Calculated properties

| compound | system | theory | remark | net number of Ir atoms deposited per unit area per cycle at 200 °C [atoms/nm²] | net number of Ir atoms deposited per unit area per cycle at 300 °C [atoms/nm²] |
|---|---|---|---|---|---|
| thermal ALD of Ir on Ir(111) from Ir(Me-amd)(CO)2, then CH3CH2I, then H2 | doses: 10 Pa for 2 s then 100 Pa for 10 s then 100 Pa for 10 s, with 5 s purges, Me-amd: N,N'-dimethylacetamidinate | a mean-field microkinetic model on rev-vdW-DF2 (worse than guessing on published processes) | this model missed its lab check; the model has no sink for the precursor's carbon, so any that stays limits growth; by-products leave only because the model's crowding weakens their binding; self-limited growth, with solid C favoured; growth that counts as self-limited may still rise with the dose | 1.2 | 17 |